Calculated properties

r²SCAN+rVV10 run on hydroxylated α-Al₂O₃(0001) surface bearing 5.1 terminal OH and 5.1 bridging OH per nm², reaction O-H* + Si2Cl6 → O-Si(SiCl3)Cl2* + HCl (first ligand exchange; SiCl3 = trichlorosilyl), 1.37 nm² cell finished: TS bond length of the new H-Cl bond = 1.88 Å, TS bond length of the new Si-O bond = 1.73 Å, TS bond length of the scissile O-H bond = 1.03 Å, TS bond length of the scissile Si-Cl bond = 2.54 Å